Computed values

According to transition-state theory on r2SCAN+rVV10, the reaction O-H* + Ru(cymene)(chd) → O-Ru(chd)(cymene·H)* (Ru(cymene)(chd) = (1,3-cyclohexadiene)(p-cymene)ruthenium) at a full inhibitor layer of (dimethylamino)trimethylsilane (bound by SiMe3(NMe2) + H* → SiC3H9* + C2H7N; 2.8 per nm²) on a-SiO₂ (4.1 OH/nm²) (supercell area 1.45 nm², p_gas = 10 Pa) (remark: not checked against measurements; from a constrained structure, not a true saddle; includes a rearrangement of the surface; one patch of a glass that a learned potential made; the slab has a lower form; with estimated vibrations) has a log10 of the prefactor of the reaction from the adsorbed state in s⁻¹ (250 °C) of 12.2 and a log10 of the rate constant of the reaction from the adsorbed state in s⁻¹ (250 °C) of -30.0. According to B2GP-PLYP-D3(BJ)//ωB97X-D3(BJ), gaseous Ir(OH) (name: hydroxoiridium) (remark: not checked against measurements; spin-contaminated; not a one-electron transition, so may not be a spectrum's first strong band) has a vertical electron affinity of 1.20 eV. According to DFT-r2SCAN, an O atom (bonded to 1 In, 1 Ga and 1 Zn; 3.64 Å from the defect) at interstitial H (charge +1; as a hydroxyl; nearest metals Ga at 2.4 Å, In at 2.6 Å, In at 2.8 Å, Zn at 2.9 Å and Ga at 3.1 Å) in amorphous InGaZnO₄ quenched at 270 K/ps (remark: such values missed their lab check; a learned potential made the glass) has a quadrupole coupling C_Q of ¹⁷O of 5.26 MHz and a field-gradient asymmetry η of 0.13. According to DFT (LDA), TiO₂ in the rutile structure with Al on 2 of the Ti sites and 1 O site left vacant in 16 formula units ((101) film with 50% of its lattice mismatch to MoO₂ taken up as strain, most stable arrangement identified, space group P1, axes as in ideal rutile) (remark: not checked against measurements; the rutile cell can't hold a distortion that may lower it; for one orientation of the dopants; undoped rutile TiO2 comes out much too soft; includes local shifts around the defects) has a mean polar displacement of Ti along a of 0.022 Å, a mean polar displacement of Ti along b of 0.028 Å and a mean polar displacement of Ti along c of 0.034 Å. At the LAK on r2SCAN geometries level, an H atom (neighbours Ga at 1.72 Å (which has 4 O), In at 2.13 Å (5 O); nearest O at 2.44 and 2.61 Å) at an O vacancy holding two H (charge 0; as two H on metals; the missing O was bonded to 2 In, 1 Ga and 1 Zn; nearest metals Ga at 2.0 Å, In at 2.4 Å, Zn at 2.4 Å, In at 2.5 Å and In at 3.2 Å) in amorphous In-Ga-Zn oxide (In:Ga:Zn = 4:1:1) (remark: such values missed their lab check, which had only other elements; a learned potential made the glass) shows a quadrupole coupling C_Q of ²H of 0.036 MHz and a field-gradient asymmetry η of 0.77. At the transition-state theory on optB88-vdW//r2SCAN+rVV10 level, tetrakis(dimethylamido)zirconium adsorbed on bare Ru(0001) slab (supercell area 1.01 nm², p_gas = 10 Pa) (remark: not checked against measurements; crowded by its periodic images) shows a log10 of the equilibrium fractional coverage by the intact molecule, ignoring reactions (250 °C) of 0.0. At the DFT-r2SCAN level, an H atom (of a hydroxyl; nearest O at 1.022 and 1.53 Å; its O has Zn at 2.04 Å (which has 4 O), In at 2.14 Å (6 O), Ga at 2.18 Å (5 O)) at interstitial H (charge +1; as a hydroxyl; nearest metals Zn at 2.4 Å, Ga at 2.5 Å, In at 2.6 Å, In at 2.7 Å and In at 2.7 Å) in amorphous In-Ga-Zn-O (In:Ga:Zn = 2:1:1) (remark: such values missed their lab check, which had only other elements; a learned potential made the glass) shows a quadrupole coupling C_Q of ²H of 0.142 MHz and a field-gradient asymmetry η of 0.06. According to PBE0-D3(BJ)/SMD//B3LYP-D4, the aqueous cleavage of the Si-N bond of Si(SiH3)(NH2)2-NHSiH3 (a cluster model of silicon-rich nitride) by HF with H3O⁺ (3 further explicit waters, etchant at 1 mol/L, its parts already together, associative path) (remark: this method missed its lab check; probably overstates the barrier, as another protonated group would leave first; ωB97M-V's Si-N barriers are far below those from measured etch rates) has a Gibbs energy barrier at 25 °C (largest rise from the reactants or any minimum reached first) of 35.6 kJ/mol and a log10 of the Eyring rate per bond in s⁻¹ (25 °C, 1 mol/L of preassociated etchant) of 6.6. According to harmonic transition-state theory on RPBE//rev-vdW-DF2, the reaction Ti(NH)I2* → Ti(HI)NI* on N/Ti-terminated TiN(100) has a log10 of the forward rate constant in s⁻¹ (200 °C) of -15.8, a log10 of the forward rate constant in s⁻¹ (300 °C) of -10.7, a log10 of the forward rate constant in s⁻¹ (400 °C) of -7.1 and a log10 of the backward rate constant in s⁻¹ (300 °C) of 9.5. At the HISS + transition-state theory with a kT/h prefactor level, near-interfacial V_O in an amorphous Al₂O₃/SiO₂ bilayer, both layers amorphous (5.2 Å into the amorphous Al2O3 from interface 1, total charge +1, reaction: H in the O vacancy → the vacancy + H on a nearby anion) (remark: one path at one site in one model; not checked against measurements) shows a log10 of the zero-point-corrected forward rate per second (at 125 °C) of -31.6 and a log10 of the zero-point-corrected forward rate per second (at 400 °C) of -13.2. At the r2SCAN+rVV10 level, a 5-layer stack of BN in Ab Ca Ac Ba Ab stacking (anion positions in capital letters, lowest atomic plane first) shows a lattice constant (fixed at the lone layer's) of 2.498 Å. At the scalar-relativistic r2SCAN level, an isolated Cl⁰–V⁰ atom pair (lowest-energy electronic state found) shows an energy of the next electron configuration found above the lowest (1.2 Å apart) of 0.40 eV, an energy of the next electron configuration found above the lowest (1.3 Å apart) of 0.35 eV, an energy of the next electron configuration found above the lowest (1.4 Å apart) of 0.15 eV, an energy of the next electron configuration found above the lowest (1.5 Å apart) of 0.16 eV, an energy of the next electron configuration found above the lowest (1.6 Å apart) of 0.31 eV and an energy of the next electron configuration found above the lowest (1.8 Å apart) of 0.16 eV. According to LDA on r2SCAN+rVV10 geometries, a shorted ferroelectric capacitor with P4mm PbTiO₃(001) meeting the terminal Rh plane of RhAl(001) at both interfaces (16 cation planes thick, ending in TiO2 below and PbO above, CsCl-type RhAl strained to fit the film, abrupt single-domain model, polarized toward the top interface) (remark: not checked against measurements; the electrode is strained by up to 7.8%) has an out-of-plane electric field in the film (negative if it opposes the polarization) of -0.9 MV/cm. According to DFT-r2SCAN, gallium(III) nitride (P6₃mc, no. 186) (B4 structure, tensile axis ∥ [101̄1], uniaxial stress state) has a strain energy (at 1% tensile strain) of 0.9 meV/atom, a strain energy (at 2.5% tensile strain) of 5.7 meV/atom, a strain energy (at 5% tensile strain) of 22.7 meV/atom, a strain energy (at 7.5% tensile strain) of 50.7 meV/atom, a strain energy (at 10% tensile strain) of 88.6 meV/atom and a strain energy (at 12.5% tensile strain) of 135.4 meV/atom. According to transition-state theory on optB88-vdW//r2SCAN+rVV10, bis(ethylcyclopentadienyl)ruthenium adsorbed on a full inhibitor layer of butanal (bound by butanal + H* → C4H9O*; 3.0 per nm²) on hydroxylated m-ZrO₂(1̄11) with 4.5 × 10¹⁴ bridging OH/cm² (1.33 nm² supercell) (remark: not checked against measurements; with estimated vibrations) has a Arrhenius activation energy of molecular desorption (250 °C) of 0.77 eV, a log10 of the rate constant of molecular desorption in s⁻¹ (150 °C) of 9.0, a log10 of the rate constant of molecular desorption in s⁻¹ (250 °C) of 10.8 and a log10 of the rate constant of molecular desorption in s⁻¹ (350 °C) of 12.0. According to DFT-PBEsol, indium-doped TiO₂ anatase with interstitial lithium (2 In in place of Ti and 2 Li_int in 8 formula units) (lowest-energy configuration found, zero stress, space group P1, axes of the ideal anatase cell with a ≤ b) (remark: the same calculation in r2SCAN+rVV10 missed its lab check) has a soft-mode frequency along a of 70 cm-1, a soft-mode frequency along b of 233 cm-1, a soft-mode frequency along c of 372 cm-1, a soft-mode share of the ionic permittivity along a of 0.10, a soft-mode share of the ionic permittivity along b of 0.12 and a soft-mode share of the ionic permittivity along c of 0.13. At the DFT-r2SCAN level, the V_Ti–B complex in titanium disilicide (Fddd, no. 70) (4 Si and 2 Ti around the boron atom) (remark: not checked against measurements) shows a binding energy of interstitial B to the vacancy (positive if they attract, without zero-point energy) of 0.34 eV and a binding energy of interstitial B to the vacancy (positive if they attract, with zero-point energy) of 0.34 eV. At the transition-state theory on r2SCAN+rVV10 level, the reaction MoO2Cl2 → MoOCl2* + O* at a full inhibitor layer of methanethiol (bound by MeSH → CH3S* + ½ H2; 7.8 per nm²) on bare Mo(110) slab (supercell area 1.54 nm², p_gas = 10 Pa) (remark: not checked against measurements; from a constrained structure, not a true saddle; the adsorbed precursor is ionized, so this holds only at about one per cell; the top may be a constrained point on the way into the layer; with estimated vibrations) shows a Arrhenius activation energy of the reaction from the adsorbed state (400 °C) of 0.76 eV, a log10 of the prefactor of the reaction from the adsorbed state in s⁻¹ (400 °C) of 12.2, a log10 of the rate constant of the reaction from the adsorbed state in s⁻¹ (400 °C) of 6.5 and a log10 of the forward rate per site in s⁻¹, ignoring the reverse reaction (400 °C) of 2.1. According to rev-vdW-DF2, AlCl₃ on clean Pt(111) (0.94 intact molecules per nm²) (remark: the same calculation in r2SCAN+rVV10 missed its lab check) has an adsorption energy (against half a free Al2Cl6 molecule) of -1.16 eV. At the transition-state theory on rev-vdW-DF2 on r2SCAN+rVV10 geometries level, a single He atom on a pristine freestanding h-BN monolayer (remark: not checked against measurements; rough, by a factor of ten or more; no tunnelling) shows a log10 of the rate of crossing the barrier through the sheet in s⁻¹ (per opening, from the gas at 1 bar, 25 °C) of -148.1 and a log10 of the rate of crossing the barrier through the sheet in s⁻¹ (per opening, from the gas at 1 bar, 400 °C) of -62.0. At the DFT-r2SCAN level, an In atom (bonded to 5 O; 2.87 Å from the defect) at interstitial H (charge +1; as a hydroxyl; nearest metals Zn at 2.5 Å, Zn at 2.6 Å, Ga at 2.7 Å, In at 2.7 Å and In at 2.9 Å) in amorphous In-Ga-Zn oxide (In:Ga:Zn = 2:2:1) (remark: such values missed their lab check, which had only other elements; a learned potential made the glass) shows a quadrupole coupling C_Q of ¹¹⁵In of 188 MHz and a field-gradient asymmetry η of 0.88. At the r2SCAN + T-matrix and Boltzmann transport level, Li on Be's site in wurtzite BeO (P63mc) (charge -1, no free-carrier scattering, 1e20 defects/cm³, averaged over directions) (remark: this method missed its lab check on dopants that give free carriers; the defect's scattering is probably a little low) shows a lattice thermal conductivity at 300 K (free paths limited by boundaries to 20 nm) of 47.5 W/(m K), a lattice thermal conductivity at 300 K (free paths limited by boundaries to 100 nm) of 112 W/(m K) and a lattice thermal conductivity at 300 K (free paths limited by boundaries to 1000 nm) of 189 W/(m K). According to ωB97M-V//ωB97X-D3(BJ), the gas-phase dissociation Hf(MeCp)⁻ → Hf + MeCp⁻ (remark: not checked against measurements; a ground state's spin is unsure; an atom's spin-orbit lowering may be too small; more diffuse functions might bind the anion more) has a dissociation energy at 0 K of 2.75 eV. At the B2GP-PLYP-D3(BJ)//ωB97X-D3(BJ) level, gaseous Mo(NtBu)Cl2 (name: (tert-butylimido)dichloromolybdenum) (remark: not checked against measurements; spin-contaminated) shows a vertical ionization energy of 8.10 eV. According to ωB97M-V//ωB97X-D3(BJ), the gas-phase dissociation InCl2(OtBu)⁺ → InCl2 + OtBu⁺ (rearranged) (remark: not checked against measurements; the ion is at best metastable) has a dissociation energy at 0 K of -0.29 eV. According to ωB97X-D3(BJ), gaseous RhCp(CO)2 (name: dicarbonyl(cyclopentadienyl)rhodium) has a zero-point energy of 2.771 eV. According to PBE0-D3(BJ), the gas-phase reaction Si(SiCl3)(OMe)3 → Si(OMe)3 + SiCl3 has a Si-Si distance to the leaving ligand in the reactant of 2.352 Å, a total Wiberg-Mayer bond order to the leaving ligand of 0.75, a relaxed force constant of the bond that breaks of 163 N/m, a Bader charge on the leaving ligand in the reactant of -0.58 e and an electronic dissociation energy to unrelaxed fragments of 343 kJ/mol. At the ωB97M-V//ωB97X-D3(BJ) level, gaseous SiHBr2 (name: dibromosilyl radical) shows a change in the cation's energy on relaxing from the neutral's geometry of -1.07 eV and a change in the anion's energy on relaxing from the neutral's geometry of -0.89 eV. According to B2GP-PLYP-D3(BJ)//ωB97X-D3(BJ), gaseous LaF (name: lanthanum monofluoride) (remark: not checked against measurements; spin-contaminated) has an adiabatic electron affinity of 0.67 eV and an anion vertical detachment energy of 0.76 eV. At the r2SCAN+rVV10 level, wurtzite Al0.67Sc0.33N with Ca on 2.08% of the cation sites and Si on 2.08% of the cation sites (stress-free, one quasi-random Al30Sc16SiCaN48 cell, single domain) shows a clamped-ion piezoelectric constant e33 of -0.51 C/m², an internal-strain part of the piezoelectric constant e33 of 3.03 C/m² and a clamped-ion elastic constant C33 of 363 GPa. At the ωB97X-D3(BJ) level, gaseous Cu(NH2)(acac)⁺ (singlet, cation of: (acetylacetonato)(amido)copper) (remark: a ground state's spin is unsure) shows a Hirshfeld charge on the Cu atom of 0.72 e, a Hirshfeld charge on the amido ligand of 0.26 e and a Hirshfeld charge on the acetylacetonato ligand of 0.02 e. According to HSE06 on r2SCAN geometries, a recoiling N atom in Si3N4 (β-Si3N4 structure, off the threefold axes, bonded to 3 Si, 182-atom cell at 0 K, kicked along [-0.17 0.03 0.14 1], 56° from pointing at a bonded neighbour, on a line that passes 1.4 Å from the Si atom 1.0 Å ahead, one trajectory after a recoil of 20.6 eV) (remark: not checked against measurements) has a potential energy over the perfect crystal's (at the trajectory's highest frame) of 16.45 eV.